Computed values

α-cristobalite SiO₂(101) with a single-silanol density of 4.9 nm⁻², band of the O-H stretch of weakly hydrogen-bonded OH bonded to Si (the higher in wavenumber of 2 such; 2 modes per cell) at the reacting site before the step Zr-O-H* + HfCl4 → Zr-O-HfCl3* + HCl (earlier: ZrCl4 binds at O-H and loses Cl as HCl, then H2O replaces the grafted group's Cl with OH, releasing HCl (three times)), supercell cross-section 1.6 nm² | rev-vdW-DF2 | mean length of the bonds involved in the stretch: 0.976 Å